First-principles data

dimerized Si(100) (2×1) with a single Cl chemisorbed on every dimer atom, one impact of a neutral 50 eV Xe atom, normal incidence, aimed 0.1 Å from the highest Si atom, on a line passing 0.75 Å from an Cl 1.9 Å above the top and 0.10 Å from an Si at the top, slab at 0 K by r2SCAN molecular dynamics (remark: one trajectory, not a mean) → final kinetic energy Ek of the atoms left behind after a 828 fs simulation 7.31 eV, final ΔE_pot (t = 828 fs) 14.65 eV, energy lost to the surrounding solid (modeled as damping) by the end of the simulation at 828 fs 26.21 eV
hydroxylated monoclinic HfO2(-111), with 2.3 terminal OH and 2.3 bridging OH per nm², after adding 3.1 HF per nm², one impact of a neutral 25 eV Ar atom, normal incidence, aimed 0.1 Å from the highest Hf atom, on a line passing 0.69 Å from an F 0.3 Å above the top and 0.10 Å from an Hf 1.6 Å below the top, slab at 0 K by r2SCAN molecular dynamics (remark: the total energy wasn't well conserved; one trajectory, not a mean) → final kinetic energy Ek of the atoms left behind after a 259 fs simulation 6.49 eV, final ΔE_pot (t = 259 fs) 10.01 eV, energy lost to the surrounding solid (modeled as damping) by the end of the simulation at 259 fs 3.19 eV